Calculated properties

Task: estimate the HSE06 on r2SCAN geometries result for an O atom (bonded to 1 In and 2 Ga at 1.81 to 2.09 Å) in amorphous-phase InGaZnO4 (quenched structure 5, no defects) (remark: such values missed their lab check; a learned potential made the glass).
Answer: electric quadrupole coupling constant C_Q of the O-17 nucleus 5.63 MHz